monoclinic W₂NiBe₂Si [#12]
functional: r²SCAN
E_form: -0.43 eV/atom

SrGe2O5 [P-1]
functional: HSE
E_form: -2.11 eV/atom

rhombohedral LiCd(OH)₃ [#161]
functional: r²SCAN+D4
E_form: -1.32 eV/atom

orthorhombic PbLuO₂F [#62]
functional: r²SCAN+rVV10
E_form: -3.00 eV/atom

tetragonal MgMnNi₂Sb₂ [#122]
functional: r²SCAN
E_form: -0.40 eV/atom

cubic HoCu₄In [#216]
functional: r²SCAN
E_form: -0.32 eV/atom

CaThF5 [P212121]
functional: r²SCAN
E_form: -4.00 eV/atom

tetragonal Ra₂AgO₄ [#139]
functional: GGA-PBEsol
E_form: -1.56 eV/atom